Computed values

Pd12AlSb3 [P4/mmm] by DFT (r2SCAN) -> R(450 nm) 63 %, R(550 nm) 65 %, R(633 nm) 64 %, R(650 nm) 64 %
NaLiY<sub>2</sub>S<sub>4</sub> [Imma, orthorhombic] by r2SCAN shifted to the HSE06 gap -> direct absorption onset at α = 1 μm⁻¹ 3.81 eV, theoretical excess of the optical onset over the energy gap 0.81 eV, direct absorption onset at α = 10 μm⁻¹ 3.97 eV, 589 nm absorption coefficient due to k-conserving transitions 0.00 per μm, ideal solar conversion efficiency of a 0.5 micron thick PV cell without phonon-assisted absorption 1.2 %
NaInSe<sub>2</sub> [R-3m, rhombohedral] by r2SCAN shifted to the HSE06 gap -> theoretical excess of the optical onset over the energy gap 0.55 eV, direct absorption onset at α = 10 μm⁻¹ 3.24 eV, 589 nm absorption coefficient due to k-conserving transitions 0.00 per μm, ideal solar conversion efficiency of a 0.5 micron thick PV cell without phonon-assisted absorption 11.5 %
Y<sub>6</sub>Mg<sub>2</sub>C [C2/m, monoclinic] by DFT (r2SCAN) -> ρ × λ (worst axis) 143 ×10⁻¹⁶ Ω m²
Ti4CuO2 [Cmcm] by DFT (r2SCAN) -> K<sub>0</sub> 193 GPa
Fr<sub>2</sub>NaBi [P6<sub>3</sub>/mmc, hexagonal] by r2SCAN+rVV10 -> E<sub>f</sub> -0.47 eV/atom
La<sub>2</sub>MgMoO<sub>6</sub> [P2<sub>1</sub>/c, monoclinic] by r2SCAN+U -> average spin moment per Mo atom including induced moments 2 Bohr magnetons
VNi6Cu2 [P-62m] by DFT (r2SCAN) -> E<sub>f</sub> 0.02 eV/atom
LaRh<sub>4</sub>Cu [P-6m2, hexagonal] by DFT (r2SCAN) -> modulus of rigidity (G) 69.6 GPa, elastic modulus 184 GPa, Poisson's coefficient ν 0.32, density ρ 10 g/cc, incompressibility K 173 GPa, universal elastic anisotropy (A<sub>U</sub>) 0.15
AgZn7Ga4 [P-3m1] by DFT (r2SCAN) -> modulus of rigidity (G) 20.3 GPa, elastic modulus 56.1 GPa, Poisson's coefficient ν 0.38, density ρ 7.44 g/cc, incompressibility K 77.1 GPa, universal elastic anisotropy (A<sub>U</sub>) 3.9
Cu<sub>2</sub>Au<sub>2</sub>In [C2/m, monoclinic] by DFT (r2SCAN) -> small-sphere absorption in water over the 400–700 nm range 23 μm²/μm³, small-sphere absorption in water over the 700–1350 nm range 1.7 μm²/μm³
TaCoAu [I4mm, tetragonal] by DFT (r2SCAN) -> magnitude of the Co spin magnetic moment with spin-orbit coupling 1.23 Bohr magnetons